First-principles data

SSe₁₀Sn₆Te, sheet by PBEsol+D3(BJ) (remark: doubtful: it includes the strain energy of another functional's geometry) → energy of mixing from Sn3SSe5 and Sn3TeSe5 as such sheets 0.205 meV/atom